Cl-covered RuAl(110) at a coverage of 12.0 Cl atoms/nm², starting from the clean surface, periodic surface cell, 1.00 nm² in area | r²SCAN+rVV10 (remark: a rebuilt layer, which a real surface needn't reach; from a provisional projection; r2SCAN+rVV10's magnetism here may be an artefact) | mean ICOHP of the intact back bonds to Al before the modification (surface Ru bonded to 2 Cl of the added atoms) -1.88 eV | mean ICOHP of the intact back bonds to Al after the modification (surface Ru bonded to 2 Cl of the added atoms) -0.86 eV